an isolated Co atom on Cu(100) precovered with 1/4 monolayer of O was studied in r²SCAN+rVV10 (remark: the added element's arrangement is assumed), where its shortest interatomic distance to O at the equilibrium adsorption site (lowest in energy) equals 1.75 Å, its height h at the preferred adsorption site, above the top atom of the clean surface equals 0.84 Å, its Bader charge at the preferred adsorption site equals 0.81 e and its adatom local spin magnetic moment, magnitude, by Hirshfeld analysis at the energetically most favourable site equals 1.98 μB. a single Au adatom on bare RuO2(110) was studied in rev-vdW-DF2, where its shortest interatomic distance to O at the equilibrium adsorption site (lowest in energy) equals 2.26 Å, its height h at the preferred adsorption site, above the top atom of the clean surface equals 1.21 Å, its Bader charge at the preferred adsorption site equals 0.09 e and its adatom local spin magnetic moment, magnitude, by Hirshfeld analysis at the energetically most favourable site equals 0.02 μB.